First-principles data

With r²SCAN+U, we obtain for a (010)-oriented monoclinic WNiO4 surface an ionization energy of 7.0 eV.

With r²SCAN, we obtain for a (110)-oriented chalcopyrite AlAgSe2 surface an ionization energy of 6.1 eV.